First-principles data

* adsorbed CC(O)O on Mo(321): r²SCAN+rVV10//rev-vdW-DF2 (remark: the same calculation in rev-vdW-DF2 missed its lab check) formation energy referenced to gas-phase CH4, H2O and H2 1.06 eV
* Cd-substituted polar orthorhombic ZrO2 with Cd on 3.12% of cation sites and 1.56% of the O sites vacant to compensate it, stress-free, one quasi-random Zr31CdO63 cell, uniform polarization reversal with oxygen crossing the cation planes, through Pbcm: DFT (PBEsol) (remark: not checked against measurements) switching barrier E_b 134.0 meV per formula unit, E_reversed − E_initial (dopants fixed in place) 0.0 meV per formula unit, P_s = ΔP/2 along the c axis 64.6 μC/cm²
* film of SiO2 on (001) Si0.5Ge0.5 fully strained to Si, O atom (bonded to 2 Si at 1.63 to 1.66 Å with an angle of 130°; 3.4 Å from the defect's centre; 0.8 Å into the amorphous SiO2 from the interface) at a Si dangling bond (backed by two Si and one Ge) (charge 0; spin moment 1 μB; 0.8 Å into the Si0.5Ge0.5 from the interface) in a stack: PBEsol ΔSCF on HSE06 geometries (remark: atoms' shifts narrowly missed their lab check; one small model of the interface; the alloy is an ordered stand-in) O 1s core-level shift in the initial-state approximation, with respect to the same atom in the absence of the defect -0.01 eV, final-state (screening) contribution to the O 1s binding energy shift relative to the same atom in the defect-free structure -0.06 eV
* the second intermediate in the aqueous cleavage of the Si-H bond of Si(NH2)3-H (a cluster model of hydrogen-rich nitride or polysilazane) by OH⁻, 3 further explicit waters, etchant at 1 mol/L, associative path; at this point: with the bond broken and a new group on the center: ωB97M-V/SMD//B3LYP-D4 intrinsic atomic orbital (IAO) charge on the Si center 1.79 e, leaving-hydrogen IAO charge -0.62 e, WBI of the newly formed Si–O bond 0.80